Computed values

| formula | symmetry | system | theory | remark | result |
|---|---|---|---|---|---|
| SiSn | R3m | - | DFT-PBE | - | DOS within ~0.4 eV of E$_{F}$ 0.191 states/eV per atom |
| Si$_{2}$Ge$_{5}$C | P3m1 | neutral C-on-Si antisite (C$_{\mathrm{Si}}$) (next to 4 Ge), 32-atom supercell | MS2 | - | DOS within ~0.4 eV of E$_{F}$ 0.095 states/eV per atom |
| V6AlSb | Pm-3 | - | DFT-PBEsol | - | DOS within ~0.4 eV of E$_{F}$ 1.208 states/eV per atom |
| WHf₂ReSe₈ | No. 25 | - | r2SCAN+rVV10 | - | DOS within ~0.4 eV of E$_{F}$ 0.369 states/eV per atom |
| Zr$_{6}$NiTe$_{2}$ | P-62m | Hf dopant on a Zr site (Hf$_{\mathrm{Zr}}$) (14-fold site), 16.7% Hf-doped | AM05 | - | DOS within ~0.4 eV of E$_{F}$ 0.659 states/eV per atom |
| Pb$_{3}$Si$_{2}$C$_{3}$ | - | neutral Pb vacancy defect (Vac$_{\mathrm{Pb}}$) (next to 3 C) in a sheet, 32-atom supercell | DFT-PBE | doubtful | DOS within ~0.4 eV of E$_{F}$ 0.272 states/eV per atom |
| VPtS4 | P-3m1 | Sb substituting for Pt, 1 in 4 | DFT (LDA) | - | DOS within ~0.4 eV of E$_{F}$ 0.598 states/eV per atom; spin polarization near E$_{F}$ 46.86 %; cell spin magnetic moment 4.79 μ_B; largest local spin magnetic moment μ$_{spin}$ 1.144 μ_B |
| Mo$_{5}$B$_{2}$Si | Fmmm | - | DFT (LDA) | - | DOS within ~0.4 eV of E$_{F}$ 0.612 states/eV per atom |